{"formula": "Cd6Te5Se", "sg": "P31m", "xc": "DFT-PBE", "C13 [GPa]": 23.89, "C33 [GPa]": 63.97, "C44 [GPa]": 11.20, "ν (Hill average)": 0.339, "longitudinal sound velocity vl (polycrystalline) [km/s]": 3.150, "isotropic aggregate VS [km/s]": 1.553}